Computed values

Calculations on a freestanding (111)-oriented ZrO₂ thin film 4 cation layers thick, cut from the ferroelectric orthorhombic Pca2_1 phase (polar axis along c, 1×2 supercell, 1 O²⁻ transferred from the negative to the positive surface per 92 Å²) with one-shot HSE06 on r2SCAN+rVV10 orbitals and geometries (remark: not checked against measurements; the k-mesh can miss a band edge) yield an IP of the P+ surface of 7.77 eV, a VBM depth below the vacuum level of the negative polar face of 7.53 eV, an EA (positive polar face) of 2.64 eV, a P− surface electron affinity of 2.40 eV and a calculated bandgap (counting any surface states) of 5.13 eV.
With r2SCAN+rVV10, we obtain for a free-standing (011) film of 4 cation layers cut from polar orthorhombic (Pca21) Hf0.5Zr0.5O2 (polar axis c, Hf and Zr in alternate planes, with 3 H2O taken up on each face and 1 × (H⁺ taken off on the positive face and H⁺ added on the negative face) per 37 Å² cell) (remark: not checked against measurements; sensitive to the arrangement of H; the k-mesh can miss a band edge) an IP of the P+ surface of 6.75 eV, a VBM depth below the vacuum level of the negative polar face of 5.91 eV, an EA (positive polar face) of 2.26 eV, a P− surface electron affinity of 1.42 eV and a calculated bandgap (counting any surface states) of 4.49 eV.
With r2SCAN+rVV10, we obtain for a free-standing (-101) film of 16 cation layers cut from monoclinic (P21/c) HfO2 (bare) (remark: not checked against measurements; the k-mesh can miss a band edge) an ionisation energy (mean of both faces) of 6.89 eV, a χ (mean of both faces) of 2.40 eV and a calculated bandgap (counting any surface states) of 4.49 eV.